First-principles data

1. formation of surface-bound C6H6 and O from adsorbed cyclo[CH(O)CHCHCHCHCH] on Rh(100): harmonic transition-state theory on rev-vdW-DF2 (remark: this method missed its lab check on barriers) log10 of the forward rate constant in s⁻¹ (200 °C) 9.5, log10 of the forward rate constant in s⁻¹ (300 °C) 10.1, log10 of the forward rate constant in s⁻¹ (400 °C) 10.6, log10 of the backward rate constant in s⁻¹ (300 °C, per site at unit coverages) -1.1
2. reaction Ir(EtCp)(cod)* → Ir(cyclo[C(CHCH3)CHCHCHCH])(cod)* + H* on Ir(211) precovered with 5.5 H per nm², 1.82 nm² cell, cod: 1,5-cyclooctadiene: harmonic transition-state theory on RPBE//rev-vdW-DF2 (remark: an adsorbate's ring lies on the surface, and has nearly left its metal; may be too fast, as any rise to the separated fragments isn't counted; the reactant is unbound in this method, so this means little) log10 of the forward rate constant in s⁻¹ (200 °C) 5.6, log10 of the forward rate constant in s⁻¹ (300 °C) 6.9, log10 of the forward rate constant in s⁻¹ (400 °C) 7.8
3. decomposition of adsorbed SiH(CH3)2 to adsorbed SiHCH3 and adsorbed CH3 on the Pt(111) surface: harmonic transition-state theory on rev-vdW-DF2 (remark: this method missed its lab check on barriers; an earlier saddle may be higher; a reactant or product has no intact minimum; further bonds break past the saddle) log10 of the forward rate constant in s⁻¹ (200 °C) 11.2, log10 of the forward rate constant in s⁻¹ (300 °C) 11.3, log10 of the forward rate constant in s⁻¹ (400 °C) 11.3
4. reaction CH3CH(CH3)OH* → CH3C(CH3)OH* + H* on Ru(0001) precovered with 1.3 DMBD per nm², 1.59 nm² cell, dmbd: 2,3-dimethylbutadiene: harmonic transition-state theory on RPBE//rev-vdW-DF2 (remark: may be too fast, as any rise to the separated fragments isn't counted; the reactant is unbound in this method, so this means little) log10 of the forward rate constant in s⁻¹ (200 °C) 1.4, log10 of the forward rate constant in s⁻¹ (300 °C) 3.3, log10 of the forward rate constant in s⁻¹ (400 °C) 4.7